First-principles data

crystal, system, method, remark, Schottky barrier for electrons Φ_Bn (P away from the contact) [eV], electron injection barrier at the electrode to which the polarization points [eV], depth of the valence-band maximum below the electrode Fermi level (P away from the interface) [eV], hole SBH at the interface on the head side of the polarization vector [eV]
wurtzite-phase ZnO (0001) layer between two grounded V-terminated VN (111) contacts, "single-domain film of 8 cation layers, rocksalt VN strained to the film lattice", PBEsol on r2SCAN+rVV10 geometries, "the same calculation in HSE06 missed its lab check; an electrode reconstructed; an interface reacted; carriers spilled into the film in r2SCAN+rVV10, so barriers and fields reflect a pinned band edge, not the interface", -1.10, -0.15, 1.81, 0.86
short-circuited metal-ferroelectric-metal stack of orthorhombic Pca2_1 ZrO2(001) with NiO2-terminated LaNiO3(001) on both sides, "thickness 8 cation planes, electrode cubic perovskite LaNiO3 matched to the film lattice, ideal abrupt monodomain model, polarization measured from the cubic fluorite reference", LDA on r2SCAN+rVV10 geometries, "the same calculation in HSE06 missed its lab check; the electrode is strained by up to 5.7%; an electrode reconstructed; sensitive to spin; carriers spilled into the film in r2SCAN+rVV10, so barriers and fields reflect a pinned band edge, not the interface", 3.68, 3.72, 0.14, 0.10
orthorhombic (Pca2_1) ZrO2(111) ferroelectric capacitor with Ru(0001) electrodes at zero bias, "6 cation planes thick, hcp Ru strained to fit the film, abrupt single-domain model, polarization counted from cubic fluorite, with 1/2 O added for each outermost cation at its top interface, polarized away from the top interface", RPBE on r2SCAN+rVV10 geometries, the same calculation in HSE06 missed its lab check, 1.86, 1.68, 2.05, 2.23
a shorted capacitor of tetragonal (P4mm) PbTiO3 (001) on SrO-ended SrRuO3(001) and under Pt(001), "17 cation planes thick, ending in TiO2, cubic perovskite SrRuO3 and fcc Pt strained to fit the film, abrupt single-domain model, polarized away from the top interface, reached by spontaneous reversal from the opposite polarity", PBEsol on r2SCAN+rVV10 geometries, "the same calculation in HSE06 missed its lab check; carriers spilled into the film in r2SCAN+rVV10, so barriers and fields reflect a pinned band edge, not the interface", 0.58, -0.31, 1.06, 1.95
orthorhombic (Pca2_1) ZrO2(001) ferroelectric capacitor with Re(0001) electrodes at zero bias, "hcp rhenium constrained to the film's in-plane cell, film 8 cationic layers thick, one domain, sharp interfaces, polarization defined against the cubic fluorite parent", LDA on r2SCAN+rVV10 geometries, the same calculation in HSE06 missed its lab check; the electrode is strained by up to 6.0%, 1.15, 1.96, 2.69, 1.88
"short-circuited metal-insulator-metal stack (metal: Mo(110), insulator: wurtzite Al0.67Sc0.33N(0001))", "8 cation planes thick, ordered alloy with zigzag chains of the rarer cation, bcc Mo strained to fit the film, single domain, with Ti in place of the metal of the electrode's first plane at its top interface, polarized away from the top interface", PBEsol with a finer k-mesh on r2SCAN+rVV10 geometries, the same calculation in HSE06 missed its lab check, 0.36, 1.21, 2.52, 1.67
short-circuited Ir(111)/Hf0.5Zr0.5O2(111)/Ir(111) capacitor with the film in the ferroelectric Pca2_1 phase, "6 cation planes thick, ordered alloy, fcc Ir strained to fit the film, abrupt single-domain model, polarization counted from cubic fluorite, with 1/2 O removed and 1/2 N added for each outermost cation at its top interface, polarized away from the top interface", PBEsol on r2SCAN+rVV10 geometries, the same calculation in HSE06 missed its lab check, 1.71, 1.97, 2.31, 2.05
zero-bias junction of FE Hf0.5Zr0.5O2(001) (Pca2_1) with Ti-terminated TiN(111) on both sides, "8 cation planes thick, ordered alloy, rock-salt TiN strained to fit the film, abrupt single-domain model, polarization counted from cubic fluorite, with W in place of all the outermost cations and 1 O added for each outermost cation at its top interface, polarized toward the top interface", PBEsol with a finer k-mesh on r2SCAN+rVV10 geometries, the same calculation in HSE06 missed its lab check; sensitive to spin, 0.89, 2.03, 3.21, 2.07